DFT results

reduced-density amorphous InGaZnO4 (ρ = 5.24 g cm⁻³), O atom (bonded to 2 In and 1 Ga; 3.91 Å from the defect) at interstitial H (charge -1; as H on metal; nearest metals In at 1.9 Å, In at 2.1 Å, Ga at 3.1 Å, Ga at 3.1 Å and Zn at 3.4 Å) / HSE06 on r2SCAN geometries (remark: such values missed their lab check; a learned potential made the glass; usually not the lowest form at this charge) / ¹⁷O NMR quadrupolar coupling parameter C_Q: 6.10 MHz
amorphous In-Zn oxide (In:Zn = 1:3), O atom (bonded to 1 In and 3 Zn; 3.36 Å from the defect) at an O vacancy (charge +2; the missing O was bonded to 4 Zn; nearest metals Zn at 2.4 Å, Zn at 2.5 Å, Zn at 2.6 Å, Zn at 2.6 Å and Zn at 3.3 Å) / LAK on r2SCAN geometries (remark: such values missed their lab check; a learned potential made the glass; includes a lasting rearrangement of the glass) / ¹⁷O NMR quadrupolar coupling parameter C_Q: 1.52 MHz
amorphous In-Ga-Zn-O (In:Ga:Zn = 5:1:6), O atom (bonded to 2 Ga and 1 Zn; 3.68 Å from the defect) at interstitial H (charge +1; as a hydroxyl; nearest metals Zn at 2.6 Å, Ga at 2.7 Å, Zn at 2.8 Å, Zn at 2.8 Å and In at 2.9 Å) / LAK on r2SCAN geometries (remark: such values missed their lab check; a learned potential made the glass) / ¹⁷O NMR quadrupolar coupling parameter C_Q: 4.75 MHz
amorphous In-Ga-Zn-O (In:Ga:Zn = 3:1:2), O atom (neighbours Ga at 1.88 Å (which has 5 O), In at 2.15 Å (6 O), In at 2.18 Å (5 O); 3.52 Å from the defect) at interstitial H (charge -1; as H on metal; nearest metals Zn at 1.8 Å, In at 1.9 Å, Zn at 2.5 Å, In at 2.7 Å and Ga at 3.3 Å) / HSE06 on r2SCAN geometries (remark: such values missed their lab check; a learned potential made the glass; usually not the lowest form at this charge; includes a lasting rearrangement of the glass) / ¹⁷O NMR quadrupolar coupling parameter C_Q: 4.55 MHz / quadrupole asymmetry parameter η: 0.78
amorphous In-Ga-Zn-O (In:Ga:Zn = 2:1:1), O atom (bonded to 2 In, 1 Ga and 1 Zn at 1.90 to 2.32 Å), melt-quench model no. 2, without defects / HSE06 on r2SCAN geometries (remark: such values missed their lab check; a learned potential made the glass) / ¹⁷O NMR quadrupolar coupling parameter C_Q: -2.21 MHz
amorphous In-Ga-Zn-O (In:Ga:Zn = 2:2:1), O atom (bonded to 1 In, 1 Ga and 2 Zn at 1.88 to 2.24 Å), melt-quench model no. 5, without defects / r²SCAN (remark: such values missed their lab check; a learned potential made the glass) / ¹⁷O NMR quadrupolar coupling parameter C_Q: 4.12 MHz / quadrupole asymmetry parameter η: 0.54
a-Ga2O3, O atom (bonded to 3 Ga; 2.91 Å from the defect) at an O vacancy (charge +2; the missing O was bonded to 3 Ga; nearest metals Ga at 1.7 Å, Ga at 2.0 Å, Ga at 2.0 Å, Ga at 3.0 Å and Ga at 3.5 Å) / r²SCAN (remark: such values missed their lab check; a learned potential made the glass; includes a lasting rearrangement of the glass) / ¹⁷O NMR quadrupolar coupling parameter C_Q: 6.48 MHz / quadrupole asymmetry parameter η: 0.57
amorphous In-Ga-Zn-O (In:Ga:Zn = 1:1:4), O atom (bonded to 1 In, 1 Ga and 2 Zn; 3.04 Å from the defect) at an O vacancy holding one H (charge -1; as H on metal; the missing O was bonded to 1 In and 3 Zn; nearest metals Zn at 1.6 Å, Zn at 1.8 Å, In at 2.0 Å, Zn at 2.1 Å and Zn at 3.5 Å) / HSE06 on r2SCAN geometries (remark: such values missed their lab check; a learned potential made the glass; it may ionize in a larger cell; metals trap two of the electrons, and in HSE06 such forms are almost never as stable as charge +1; the sign means little, as η is near 1) / ¹⁷O NMR quadrupolar coupling parameter C_Q: -1.87 MHz